Computed values

At the rev-vdW-DF2 level, a 2D form of Ga<sub>6</sub>SSe<sub>3</sub>Te<sub>2</sub> [Cm] (N = 2 layers) (remark: doubtful) shows an ionization potential of 5.69 eV.